{"formula": "SrMg10Ag2", "sg": "Fmmm", "xc": "r²SCAN", "average Bader charge of Sr [e]": 1.26, "average Bader charge of Ag [e]": -2.62}
{"formula": "Mo3Se2S2", "sg": "P1", "xc": "r²SCAN", "average Bader charge of Mo [e]": 0.99, "average Bader charge of Se [e]": -0.62, "average Bader charge of S [e]": -0.86}
{"formula": "Sc₂Pt₂Ga₃Sn", "sg": "No. 8", "xc": "r²SCAN", "average Bader charge of Sc [e]": 1.59, "average Bader charge of Pt [e]": -1.72, "average Bader charge of Ga [e]": 0.09, "average Bader charge of Sn [e]": 0.00}
{"formula": "Y₄CoBi", "sg": "No. 14", "xc": "r²SCAN", "average Bader charge of Y [e]": 1.21, "average Bader charge of Co [e]": -2.78, "average Bader charge of Bi [e]": -2.07}
{"formula": "KIn₂Sn₂Br₇", "sg": "No. 44", "xc": "r2SCAN+rVV10", "average Bader charge of K [e]": 0.89, "average Bader charge of In [e]": 0.73, "average Bader charge of Sn [e]": 1.13, "average Bader charge of Br [e]": -0.66}
{"formula": "LaCrF6", "sg": "R-3m", "xc": "r2SCAN+U", "average Bader charge of La [e]": 2.46, "average Bader charge of Cr [e]": 2.05, "average Bader charge of F [e]": -0.75}
{"formula": "Zr₃Al₄C₆", "sg": "No. 166", "xc": "r²SCAN", "average Bader charge of Zr [e]": 2.02, "average Bader charge of Al [e]": 2.37, "average Bader charge of C [e]": -2.59}
{"formula": "LaSc₂NiIr₂Sn₃", "sg": "No. 38", "xc": "r²SCAN", "average Bader charge of La [e]": 1.36, "average Bader charge of Sc [e]": 1.62, "average Bader charge of Ni [e]": -0.78, "average Bader charge of Ir [e]": -1.75, "average Bader charge of Sn [e]": -0.11}
{"formula": "BaRhGe₃", "sg": "No. 107", "xc": "r²SCAN", "average Bader charge of Ba [e]": 1.23, "average Bader charge of Rh [e]": -0.76, "average Bader charge of Ge [e]": -0.16}
{"formula": "C24H46Cl2P2Pd", "sg": "P-1", "xc": "r2SCAN+rVV10", "average Bader charge of Pd [e]": 0.33, "average Bader charge of C [e]": -0.14, "average Bader charge of P [e]": 1.79, "average Bader charge of H [e]": 0.01, "average Bader charge of Cl [e]": -0.57}
{"formula": "Ti₂AgAl", "sg": "No. 123", "xc": "r²SCAN", "average Bader charge of Ti [e]": 0.96, "average Bader charge of Ag [e]": -1.73, "average Bader charge of Al [e]": -0.18}
{"formula": "TlSb(SO₄)₂", "sg": "No. 147", "xc": "r²SCAN", "average Bader charge of Tl [e]": 0.89, "average Bader charge of Sb [e]": 2.21, "average Bader charge of S [e]": 4.05, "average Bader charge of O [e]": -1.40}